DFT results

## VF4, O substituting for F (1-fold site) in a sheet, 12.5% O
r²SCAN results
total spin magnetic moment of the cell: 1 μB
largest atomic spin magnetic moment: 0.929 μB

## cubic perovskite SrHfO₃, Bi at the Hf position, 1 out of 8
r²SCAN results
remark: doubtful
total spin magnetic moment of the cell: 0.407 μB
largest atomic spin magnetic moment: 0.099 μB